| Compound | Space group | Case | Theory | Result |
|---|---|---|---|---|
| BiGa | - | (110)-oriented film, about 11 Å thick, with arsenic in place of the outermost bismuth | PBEsol | mean distance to the nearest neighbour 2.592 Å; height between the outermost atoms 8.745 Å; distance from a replaced site to the nearest atom of the rest of the film 2.452 Å |
| (11-20)-oriented CuPt-ordered GaInSb2 surface | - | 4.5 Å slab | PBE | mean distance to the nearest neighbour 2.698 Å; distance between the film's outermost nuclei 3.075 Å; shortest distance between two atoms 2.646 Å |
| (11-20)-oriented WC-type VC surface | - | 5.6 Å slab | PBEsol | mean distance to the nearest neighbour 1.952 Å; distance between the film's outermost nuclei 3.972 Å; shortest distance between two atoms 1.885 Å |
| InAlSbAs | P3m1 | (11-20) surface, 15.3 Å film | PBE | mean distance to the nearest neighbour 2.572 Å; distance between the film's outermost nuclei 13.69 Å; shortest distance between two atoms 2.427 Å |